## Pt2 Te5 Y2 (C2/m)
r2SCAN+rVV10 results
formation enthalpy: -1.08 eV atom⁻¹

## Co3 O12 Rb1 Ru4 (Im-3)
r2SCAN results
bulk modulus: 231 GPa

## Ca4Y2Mn3Al9 (P-3m1)
PBEsol+DMFT at 600 K with a fixed double counting, paramagnetic results
DMFT spectral gap in the paramagnetic state: 0.0 eV
largest instantaneous local magnetic moment along one axis from DMFT: 3.47 μ_B
largest long-lived local moment along one axis in paramagnetic DMFT: 3.29 μ_B

## Fe2 O5 Ti1 (Cc)
r2SCAN+U results
formation enthalpy: -2.24 eV atom⁻¹
measured: Fe2 O5 Ti1 (pseudobrookite, Cmcm): formation enthalpy -1753.5 kJ/mol (298 K)

## In2AlAs3 (I-4m2)
r2SCAN+rVV10 results
formation enthalpy: -0.43 eV atom⁻¹

## C1 Mg1 N2 (R-3m)
the RPA on the volume (on r2SCAN's orbitals) results
RPA atomic volume: 10.87 Å3/atom

## Al1 Bi2 O5 (Pmc21)
r2SCAN+rVV10 results
theoretical direct band gap: 1.58 eV

## N5 Sc1 Zr3 (P63/mmc)
r2SCAN results
magnetization M: 0.00 Bohr magnetons per atom

## Fe1 Mn2 S3 (P4/nmm)
r2SCAN results
theoretical energy band gap: 0.00 eV

## Al1 Mn4 Ti3 (100) surface (P4/mmm)
r2SCAN results
surface energy per unit area: 1.80 J m-2

## Fe2 S4 Zn1 (Pc)
HSE06 results
magnetization M: 0.00 Bohr magnetons per atom

## C3 Cr1 Hf4 P2 (P-3m1), double counting: fixed, bands: r2scan, kelvin: 600
r2SCAN+DMFT at 600 K with a fixed double counting, paramagnetic results
DMFT spectral gap in the paramagnetic state: 0.0 eV
largest long-lived local moment along one axis in paramagnetic DMFT: 1.86 μ_B
largest instantaneous local magnetic moment along one axis from DMFT: 2.59 μ_B

## LaFe4Al8 (I4/mmm)
r2SCAN results
rigidity modulus: 80 GPa
Young modulus: 192 GPa

## CrWF7 (P-1)
r2SCAN+U+rVV10 results
theoretical direct band gap: 1.64 eV

## As2 Ga3 Sb1 (Cc)
r2SCAN+rVV10 results
volume: 24.3 Å3/atom

## Sn2VO4F (P2/m)
r2SCAN+rVV10 results
formation enthalpy: -2.16 eV atom⁻¹